Computed values

compound, symmetry, system, method, remark, result
La6BiAs3Te2, P-1, -, HISS, -, electronic DOS in a window of about ±0.4 eV centered on the Fermi energy 0.303 states/eV per atom
SrRh4P3, P4/mmm, "S substituting for P (S_P) (4-fold site), 1 in 12", r2SCAN+SOC, -, electronic DOS in a window of about ±0.4 eV centered on the Fermi energy 0.366 states/eV per atom
Zr3Nb5C4N4, P1, "neutral C-on-N antisite defect (C_N) (site 2 of 4), 32-atom cell", r2SCAN+SOC, -, electronic DOS in a window of about ±0.4 eV centered on the Fermi energy 0.320 states/eV per atom
Nb4CoAs, P4/mcc, -, vdW-DF-C09, -, electronic DOS in a window of about ±0.4 eV centered on the Fermi energy 0.842 states/eV per atom
L12 AuCu3, Pm-3m, "As substituting for Cu (As_Cu), 1 in 24", HSE06, -, electronic DOS in a window of about ±0.4 eV centered on the Fermi energy 0.250 states/eV per atom
Si7C, Cm, "B substituting for C (B_C) (site 1 of 2), 25% B", GFN1-xTB (tight binding), -, electronic DOS in a window of about ±0.4 eV centered on the Fermi energy 0.172 states/eV per atom
YRu6P4, P-6m2, "neutral Ru-on-P antisite (9-fold site), 33-atom cell", PBEsol, "doubtful: the average over energy may be far from the value at the Fermi level itself, and can even change the other way", electronic DOS in a window of about ±0.4 eV centered on the Fermi energy 0.426 states/eV per atom
BeNi2Si, P4/mmm, "neutral vacancy on the Be sublattice (V_Be), 32-atom cell", HSE06, -, electronic DOS in a window of about ±0.4 eV centered on the Fermi energy 0.315 states/eV per atom
ZrTi2Al5, I4/mmm, "Sn substituting for Al (next to 8 Al and 4 Zr), 1 in 25", r2SCAN+SOC, -, electronic DOS in a window of about ±0.4 eV centered on the Fermi energy 0.483 states/eV per atom
TiAu8, I4/mmm, "Pt substituting for Au (next to 11 Au and 1 Ti), 1 in 24", HSE06, -, electronic DOS in a window of about ±0.4 eV centered on the Fermi energy 0.488 states/eV per atom
Sr2MgRh4As3, C222, "Ru substituting for Rh (Ru_Rh) (site 2 of 3), 1 in 12", PBEsol, -, electronic DOS in a window of about ±0.4 eV centered on the Fermi energy 0.525 states/eV per atom
MnNi3Se4, P-43m, -, LDA, -, electronic DOS in a window of about ±0.4 eV centered on the Fermi energy 0.674 states/eV per atom
AlB2-type zirconium diboride, P6/mmm, "Mg substituting for Zr (Mg_Zr), 1 in 8", AM05, -, electronic DOS in a window of about ±0.4 eV centered on the Fermi energy 0.140 states/eV per atom
Mg2YPd4Sn, R-3m, "neutral Mg vacancy, 32-atom cell", PBEsol, -, electronic DOS in a window of about ±0.4 eV centered on the Fermi energy 0.383 states/eV per atom
Fe5Co2Ni, I4/mmm, -, PBEsol, -, electronic DOS in a window of about ±0.4 eV centered on the Fermi energy 0.890 states/eV per atom; spin polarization near E_F -53.07 %; largest local magnetic moment (spin contribution) 2.697 Bohr magnetons
NiIrCu12, P-1, -, HSE06, -, electronic DOS in a window of about ±0.4 eV centered on the Fermi energy 0.347 states/eV per atom; enthalpy of mixing ΔH_mix from the C2/m end members NiCu6 and IrCu6 0.829 meV/atom